A thin film exposing the (001) face of Mo$_2$Ta$_5$ (about 14 Å thick ({310} on the underlying cubic axes)) was studied in DFT (LDA), where its density of states within about 0.2 eV of the Fermi energy equals 0.849 states/eV per atom. PbK$_2$SeTe (P2$_1$/m) was studied in DFT-HSE06, where its theoretical energy gap equals 1.58 eV. Within DFT-PBEsol, the (010) facet of CrPdO$_4$ (Cmmm) (9.5 Å film) is found to have a surface energy of 0.75 J/m^2. Within TASK, Na$_\text{Sn}$ in cassiterite (stannic oxide) (25% Na) is found to have a total spin moment per cell of 3 μ_B and a largest local magnetic moment (spin contribution) of 0.742 μ_B. Within PET-OMat-S (machine-learned potential), Ga8As5N3 (I4/mmm) is found to have a formation energy of 0.35 eV per atom. Within DFT-r2SCAN, PdSi$_3$P$_4$ (I$\bar{4}$2m) is found to have an a of 5.256 Å and a lattice constant c of 10.54 Å. Within r2SCAN+D3(BJ), neutral Li$_\text{i}$ in TiHf$_3$SSe$_7$ (P3m1) (36-atom cell, from the pure elements) is found to have a ΔE$_f$ of -1.68 eV. Within DFT-PBEsol, Ni$_6$SiS$_2$ (I4mm) is found to have a theoretical energy gap of 0.00 eV. As$_\text{Ge}$ (site 1 of 3) in Ni$_2$TiZrGe$_4$ (P4mm) (1 in 16) was studied in r2SCAN+rVV10, where its density of states within about 0.4 eV of the Fermi energy equals 0.652 states/eV per atom. Ta substituting for W (site 1 of 2) in SnW2MoS8 (Pmm2) (1 in 4) was studied in DFT (LDA) (remark: doubtful: it includes the strain energy of another functional's geometry), where its ΔE$_{sub}$ equals -1.01 eV. Within DFT-PBEsol, neutral V$_\text{Ba}$ (site 2 of 2) in Ti$_2$NbBa$_3$O$_9$ (P$\bar{3}$m1) (30-atom cell, from the pure elements) is found to have a ΔE$_f$ of 4.41 eV. Within DFT-PBEsol, the (100) surface of BaVN3 (Cmcm) (8.5 Å film) (remark: doubtful) is found to have a largest local magnetic moment (spin contribution) of 0.735 μ_B. The (101) facet of Pd$_3$CoFe$_2$ (P4/mmm) (10.3 Å film) was studied in DFT-r2SCAN (remark: doubtful), where its density of states within about 0.2 eV of the Fermi energy equals 0.744 states/eV per atom. The (11$\bar{2}$0) facet of Zn$_2$Cu$_2$MgSr (P$\bar{3}$m1) (6.4 Å film) was studied in DFT-HSE06 (remark: doubtful: it includes the strain energy of another functional's geometry), where its surface energy equals 0.88 J/m^2. Within DFT-PBEsol, Hf substituting for Cu in beta-CuCNS (R3m) (1 in 8) is found to have a total spin moment per cell of 3.001 μ_B. Within SG4, the (110) facet of Al$_2$Pd$_8$Sb (C2/m) (11.6 Å film) is found to have a work function φ of 4.41 eV.